Simulation summary

crystal	symmetry	functional	result
Ba2Ir2GaSn3	Cm, No. 8	DFT-r2SCAN	n(Ba 5p) per atom summed over filled states 6.0; mean energy of the filled barium 5p states measured from the Fermi level -13.77 eV; n(Ir 5d) per atom summed over filled states 8.3; mean energy of the filled iridium 5d states measured from the Fermi level -2.39 eV; n(Ga 4s) per atom summed over filled states 1.3; mean energy of the filled gallium 4s states measured from the Fermi level -6.39 eV
YPdPtIn	P-3m1	DFT-r2SCAN	n(Y 4d) per atom summed over filled states 1.9; mean energy of the filled yttrium 4d states measured from the Fermi level -2.67 eV; n(Pd 4d) per atom summed over filled states 9.3; mean energy of the filled palladium 4d states measured from the Fermi level -3.12 eV; n(Pt 5d) per atom summed over filled states 9.0; mean energy of the filled platinum 5d states measured from the Fermi level -3.27 eV
SrRhZn11	C2/m, No. 12	DFT-r2SCAN	real relative permittivity (n² − k²) at 633 nm -11; imaginary relative permittivity (2nk) at 633 nm 19
Sr3AuIn3Ge2	P-62m, No. 189	DFT-r2SCAN	average Sr Bader charge 1.34 e; average Au Bader charge -1.31 e; average In Bader charge 0.00 e; average Ge Bader charge -1.37 e